DFT results

Calculations on Sb on As's site in zinc-blende InAs [F-43m] (neutral) with DFT (r2SCAN) (remark: the host's gap nearly or wholly closes in this functional) yield a stretching force constant between Sb and In (the 4 nearest In) of 5.5 eV/Å².